First-principles data

Task: estimate the DD-RSH-CAM result for a Se-site vacancy in Cu2Ga2Se3S (space group C2) (2a site at (0, 0.74, 0)) (remark: further charges may be stable).
Answer: charge-state transition level (0/+2) referenced to the VBM 0.45 eV, charge-state transition level (0/+2) under the CBM 1.63 eV, charge-state transition level (-2/0) referenced to the VBM 1.75 eV and charge-state transition level (-2/0) under the CBM 0.32 eV